Be₂RuH₆ (space group #148) by r2SCANh → calculated least direct gap 4.63 eV, calculated band gap with spin-orbit coupling 4.27 eV, density 3.00 g/cm³, energy above competing phases 14 meV/atom
strontium dicarbide (SrC₂) (space group #205) by r²SCAN → calculated least direct gap 4.13 eV
Ti2GeO6 (space group I4/m) by HSE06 → calculated least direct gap 4.05 eV
Hg₂OCl₂ (space group #14) by HSE06 → calculated least direct gap 2.00 eV, calculated band gap with spin-orbit coupling 1.93 eV
TiLiSiO₄ (space group #20), no spin by HSE06 → calculated least direct gap 1.72 eV, density 3.75 g/cm³
zinc peroxide (ZnO₂) (space group #58) by HSE06 → calculated least direct gap 4.00 eV
LaBaHOF₂ (space group #129) by HSE06 → calculated least direct gap 3.89 eV, calculated band gap with spin-orbit coupling 3.51 eV
Cs3GaSe3 (space group C2/m) by r2SCANh → calculated least direct gap 3.17 eV, calculated band gap with spin-orbit coupling 3.13 eV, density 4.22 g/cm³, energy above competing phases -16 meV/atom
Zr₃Ca₂O₈ (space group #12) by HSE06 → calculated least direct gap 4.55 eV, density 4.53 g/cm³, energy above competing phases 84 meV/atom
Ge₄Se₉ (space group #29) by HSE06+D3 → calculated least direct gap 2.22 eV, calculated band gap with spin-orbit coupling 2.18 eV, density 4.67 g/cm³, energy above competing phases 14 meV/atom
PaDyO₄ (space group #123) by HSE06 (remark: 4f levels left out) → calculated least direct gap 4.31 eV
Ge2Si (space group Imma) by r²SCAN → calculated least direct gap 0.63 eV
Al₂BeMgSi₂N₆ (space group #8) by HSE06 → calculated least direct gap 6.13 eV
Bi₂SF₄ (space group #8) by HSE06 → calculated least direct gap 3.48 eV, calculated band gap with spin-orbit coupling 3.01 eV
Na2Ba2O3 (space group R-3m) by HSE06 → calculated least direct gap 4.16 eV
ordered BeSe₀.₇₅S₀.₂₅ (space group #215) by HSE06 → calculated least direct gap 3.43 eV, calculated band gap with spin-orbit coupling 3.30 eV, density 3.88 g/cm³, energy above competing phases 12 meV/atom